crystal  case  theory  remark  desorption energy of the etch product [eV]
β-ZrF4(100) with one added ZrF4 unit  reaction Zr(tfac)3* + F* → ZrF(tfac)3(g) (tfac = trifluoroacetylacetonate) at the added Zr atom (originally bonded to 6 F), 1.54 nm² cell  RPBE//r2SCAN+rVV10  not checked against measurements; crowded by its periodic images  -0.91
LaCl3(10-10) facet  reaction La(NMe2)3* → La vacancy + La(NMe2)3(g) at a top La atom (originally bonded to 8 Cl), 1.96 nm² surface cell  HSE06-D3(BJ)//r2SCAN+rVV10  not checked against measurements; a state may be metastable  4.44
fluorinated m-HfO2(-111) with 18.3 F/nm²  reaction Hf(OiPr)4* → Hf vacancy + Hf(OiPr)4(g) at a top Hf atom (originally bonded to 6 F; already out on the surface, 6.3 Å from its lattice site), after surface restructuring, in a cell of 1.31 nm²  r2SCAN+rVV10  not checked against measurements; includes a rearrangement of the surface; the surface has many rebuilt forms, and lower ones may exist; the surface is metastable, as it has a lower form  4.26
Co(0001) with an adatom  reaction Co(hfac)* → Co(hfac)(g) at the added Co atom (originally bonded to 3 Co), 1.31 nm² surface cell  r2SCAN+rVV10  not checked against measurements; a state may be metastable  4.05
sixfold-coordinated site on GaF3(01-12)  reaction GaBr3* → Ga vacancy + GaBr3(g) at a top Ga atom (originally bonded to 6 F), 2.01 nm² surface cell  RPBE//r2SCAN+rVV10  not checked against measurements; a state may be metastable  -0.25
HfF4 (100) with one HfF4 unit added  reaction Hf(C2H5)4* → Hf(C2H5)4(g) at the added Hf atom (originally bonded to 6 F), 1.52 nm² surface cell  ωB97M-V//r2SCAN+rVV10  not checked against measurements  1.48
MgF2(110) facet  reaction Mg(PEt3)* + 2 F* → Mg vacancy + MgF2(PEt3)(g) at a top Mg atom (originally bonded to 5 F), 1.58 nm² surface cell  ωB97M-V//r2SCAN+rVV10  not checked against measurements  6.46
CoF2(110) facet  reaction Co* + 2 F* → Co vacancy + CoF2(g) at a top Co atom (originally bonded to 5 F), 1.25 nm² surface cell  HSE06-D3(BJ)//r2SCAN+rVV10  not checked against measurements  4.17
bare CaO(100)  reaction Ca(HCOO)2* + 2 H* (on O) → Ca vacancy holding 2 H + Ca(HCOO)2(g) at a top Ca atom (originally bonded to 5 O), 1.37 nm² cell  ωB97M-V//r2SCAN+rVV10  not checked against measurements; a state may be metastable  4.17
fluorinated rutile SnO2(110), with 9.3 F per nm²  reaction Sn(TMEDA)* + 4 F* → Sn vacancy + SnF4(TMEDA)(g) (TMEDA = tetramethylethylenediamine) at a top Sn atom (originally bonded to 5 O and 1 F), 1.29 nm² cell  r2SCAN+rVV10  not checked against measurements; a state may be metastable; its electronic state is in doubt; sensitive to the slab's thickness  3.45
α-AlF3(01-12) at its sixfold site  reaction Al(N2H4)* + 3 F* → Al vacancy + AlF3(N2H4)(g) at a top Al atom (originally bonded to 6 F), 1.92 nm² cell  r2SCAN+rVV10  not checked against measurements; a state may be metastable  6.53
InF3(01-12)  reaction In(acnac)2* + F* → In vacancy + InF(acnac)2(g) (acnac = 4-iminopent-2-en-2-olate) at a top In atom (originally bonded to 6 F), 1.17 nm² cell  rev-vdW-DF2//r2SCAN+rVV10  not checked against measurements; a state may be metastable; crowded by its periodic images  3.74